PBE predicts that neutral Al on the In site (Al_In) in InGa2AlO6 (No. 146) (40-atom host supercell) has a calculated max. energy gap near E_F of 2.430 eV and a calculated E_gap (HOMO-LUMO) of 2.430 eV.